DFT results

At the r2SCAN level, HfN3Nb2 (I4/mmm) (+1% biaxial strain in the (110) plane) shows a unit-cell parameter a of 3.148 Å, a unit-cell edge length c of 13.71 Å, a ρ of 9.930 g/cc, an avg. NN distance rNN of 2.195 Å, a shortest center-to-vertex distance in the N coordination polyhedron of 2.178 Å and a distance from nitrogen to the furthest atom in its first coordination sphere of 2.465 Å.
At the r2SCAN level, As7Ga5In2 (P1) shows a unit-cell parameter a of 4.094 Å, a cell parameter along the b axis of 9.164 Å, a unit-cell edge length c of 10.03 Å, a ρ of 5.385 g/cc, an avg. NN distance rNN of 2.476 Å and a shortest center-to-vertex distance in the As coordination polyhedron of 2.440 Å.
According to PBE, Mg3SSeTe (P3m1) (at 0.5 GPa) has a unit-cell parameter a of 4.260 Å, a unit-cell edge length c of 10.51 Å, a ρ of 3.131 g/cc, an avg. NN distance rNN of 2.558 Å, a shortest center-to-vertex distance in the Te coordination polyhedron of 2.722 Å and a distance from tellurium to the furthest atom in its first coordination sphere of 2.793 Å.
At the PBE level, GeC4Si3 (P3m1) shows a unit-cell parameter a of 3.132 Å, a unit-cell edge length c of 10.52 Å, a ρ of 3.807 g/cc, an avg. NN distance rNN of 1.838 Å, a shortest center-to-vertex distance in the Si coordination polyhedron of 1.881 Å and a distance from silicon to the furthest atom in its first coordination sphere of 1.925 Å.
According to PBE, HfO6Sr2Zr (P4/mbm) (-1.2% biaxial strain in the (001) plane) has a unit-cell parameter a of 5.727 Å, a unit-cell edge length c of 8.419 Å, a ρ of 6.506 g/cc, an avg. NN distance rNN of 2.188 Å, a shortest center-to-vertex distance in the Hf coordination polyhedron of 2.073 Å and a distance from hafnium to the furthest atom in its first coordination sphere of 2.092 Å.
According to PBEsol, CoNiRu (P3m1) (+2% biaxial strain in the (0001) plane) has a unit-cell parameter a of 2.608 Å, a unit-cell edge length c of 6.043 Å, a ρ of 10.20 g/cc, an avg. NN distance rNN of 2.482 Å, a shortest center-to-vertex distance in the Co coordination polyhedron of 2.468 Å and a distance from cobalt to the furthest atom in its first coordination sphere of 2.608 Å.
At the r2SCAN level, FeO4Sb (F222) (+1.6% biaxial strain in the (100) plane) shows a unit-cell parameter a of 5.496 Å, a cell parameter along the b axis of 5.497 Å, a unit-cell edge length c of 10.04 Å, a ρ of 5.289 g/cc, an avg. NN distance rNN of 1.980 Å and a shortest center-to-vertex distance in the Sb coordination polyhedron of 1.963 Å. Experiment gives unstrained FeO4Sb (rutile, P42/mnm) a density of 6 g/cm³ (powder).
At the PBE level, GeNi2 (P6_3/mmc) (at 20 GPa) shows a unit-cell parameter a of 3.922 Å, a unit-cell edge length c of 4.910 Å, a ρ of 9.650 g/cc, an avg. NN distance rNN of 2.328 Å, a shortest center-to-vertex distance in the Ge coordination polyhedron of 2.264 Å and a distance from germanium to the furthest atom in its first coordination sphere of 2.575 Å. When GeNi2 (B8_1, P63/mmc) at ambient pressure is measured, a = 3.934, c = 5.056 Å.
At the r2SCAN+D3(BJ) level, MoSe3Te5W3 (Pm) (-0.8% uniaxial strain along [010]) shows a unit-cell parameter a of 6.188 Å, a cell parameter along the b axis of 3.377 Å, a unit-cell edge length c of 13.89 Å, a ρ of 8.732 g/cc, an avg. NN distance rNN of 2.628 Å and a shortest center-to-vertex distance in the Se coordination polyhedron of 2.506 Å.
At the PBEsol level, Ag2Ga2S3Se (P1) (+1.2% biaxial strain in the (001) plane) shows a unit-cell parameter a of 6.820 Å, a cell parameter along the b axis of 6.882 Å, a unit-cell edge length c of 7.858 Å, a ρ of 4.993 g/cc, an avg. NN distance rNN of 2.342 Å and a shortest center-to-vertex distance in the Ga coordination polyhedron of 2.176 Å.
According to PBEsol, Ti2SiGe (Pmmm) (at 5 GPa) has a unit-cell parameter a of 3.596 Å, a cell parameter along the b axis of 3.745 Å, a unit-cell edge length c of 4.255 Å, a ρ of 5.693 g/cc, an avg. NN distance rNN of 2.596 Å and a shortest center-to-vertex distance in the Ti coordination polyhedron of 2.596 Å.
At the r2SCAN level, InO6Sc2Y (R3) (+1.5% biaxial strain in the (0001) plane) shows a unit-cell parameter a of 5.580 Å, a unit-cell edge length c of 14.28 Å, a ρ of 5.039 g/cc, an avg. NN distance rNN of 2.112 Å, a shortest center-to-vertex distance in the Sc coordination polyhedron of 2.079 Å and a distance from scandium to the furthest atom in its first coordination sphere of 2.223 Å.